atomic H adsorbed on Ru/Si-terminated CsCl-type RuSi(110) precovered with 12.3 O per nm², 0.97 nm² cell by rev-vdW-DF2 (remark: the surface itself rearranges; an adsorbed state may be short-lived; the layer has a lower arrangement that the search missed; the search may have missed a lower arrangement of the layer; may include a further rebuilding of the surface) => shortest bond from adsorbate H to surface Ru 1.70 Å